Simulation summary

HSE06 ΔSCF on r2SCAN+rVV10 geometries run on amorphous SiO2 with 4.1 OH groups/nm², F atom (bonded to Si; accepting an H bond from O) of intact adsorbed SiF2, 0.69 nm⁻² coverage (remark: its lab check passed, but had no case like this; one small patch, and a learned potential made the glass; the surface is metastable, as it has a lower form; at best metastable, as a reacted form is lower) finished: core-level F 1s binding energy (from the vacuum level of the adsorbate-free surface, calibrated to one measured line) = 691.32 eV
PBEsol ΔSCF on r2SCAN+rVV10 geometries run on clean monoclinic HfO2(-111) slab, F atom (bonded to 2 Hf of the surface) of the adsorbed product of the step MoF6 → MoF5* + F*, 0.76 nm⁻² coverage (remark: its lab check passed, but had no case like this; the product may have lower forms) finished: core-level F 1s binding energy (from the vacuum level of the adsorbate-free surface, calibrated to one measured line) = 690.27 eV